Simulation summary

LiGaSe2 (Pna21); DFT-PBE; magnetic moment per atom: 0.00 μB per atom
K(AsF6)Kr2 (Fm-3m); DFT-r2SCAN; magnetic moment per atom: 0.00 μB per atom
InNa5O4 (P21212, No. 18); DFT-r2SCAN; magnetic moment per atom: 0.00 μB per atom
BaBi4Br2O6 (I4/mmm, No. 139); r2SCAN+rVV10; magnetic moment per atom: 0.00 μB per atom
Cd2PdRh (Fm-3m, No. 225); DFT-r2SCAN; magnetic moment per atom: 0.00 μB per atom
O8Os2PTl (I4/mmm, No. 139); DFT-r2SCAN; magnetic moment per atom: 0.00 μB per atom
Br6Cs2NaSb (Fm-3m, No. 225); HSEsol; magnetic moment per atom: 0.00 μB per atom
BaCdS4Si (I222, No. 23); HSEsol; magnetic moment per atom: 0.00 μB per atom
Cr2HN (P63/mmc, No. 194); DFT-r2SCAN; magnetic moment per atom: 0.00 μB per atom
PdPtS2 (Pmna); DFT-r2SCAN; magnetic moment per atom: 0.00 μB per atom
Cr3O4(OH)2 (Cm); DFT-r2SCAN; magnetic moment per atom: 0.73 μB per atom
CLi3Sc2V2 (R-3m, No. 166); DFT-PBEsol; magnetic moment per atom: 0.00 μB per atom
Ta3NbWB5 (Amm2); DFT-PBE; magnetic moment per atom: 0.00 μB per atom
Te3Zr (P21/m, No. 11); DFT-PBE; magnetic moment per atom: 0.00 μB per atom
BaSe4SnSr2 (Cm, No. 8); DFT-r2SCAN; magnetic moment per atom: 0.00 μB per atom
NiBe3 (P63/mmc); DFT-r2SCAN; magnetic moment per atom: 0.00 μB per atom
monoclinic FeNbO4 (P2/c); r2SCAN+U; magnetic moment per atom: 0.00 μB per atom
Br2GePtTe2 (P3m1, No. 156); r2SCAN+rVV10; magnetic moment per atom: 0.00 μB per atom
CaMnTc2O6 (R3); DFT-HSE06; magnetic moment per atom: 0.50 μB per atom
CuS (P4/nmm, No. 129); DFT-PBE; magnetic moment per atom: 0.00 μB per atom
CuOSSb (Pmn21, No. 31); DFT-HSE06; magnetic moment per atom: 0.00 μB per atom
Li2MgS4Sn (P4122, No. 91); DFT-r2SCAN; magnetic moment per atom: 0.00 μB per atom
Br5CeLa2Te2 (I4/mmm, No. 139); r2SCAN+U (remark: the magnetic order is undecided); magnetic moment per atom: 0.10 μB per atom
Li2SrTe2 (I4/mmm); DFT-PBE; magnetic moment per atom: 0.00 μB per atom
PmPtBi (F-43m); DFT-r2SCAN (remark: 4f moments left out); magnetic moment per atom: 0.00 μB per atom
AuCsO2 (Cmcm, No. 63); HSE06+D3; magnetic moment per atom: 0.00 μB per atom
Br2Cs5P2V (P42/mmc, No. 131); DFT-r2SCAN; magnetic moment per atom: 0.20 μB per atom
KRhTe2 (P-3m1, No. 164); DFT-r2SCAN; magnetic moment per atom: 0.00 μB per atom
Li3SbSe4 (P-42m, No. 111); DFT-HSE06; magnetic moment per atom: 0.00 μB per atom
CsCuHgS2 (Cmme); r2SCAN+rVV10; magnetic moment per atom: 0.00 μB per atom
Fe2GaMn (P4/mmm, No. 123); DFT-r2SCAN; magnetic moment per atom: 2.04 μB per atom
NaPbPt (P4/nmm, No. 129); DFT-r2SCAN; magnetic moment per atom: 0.00 μB per atom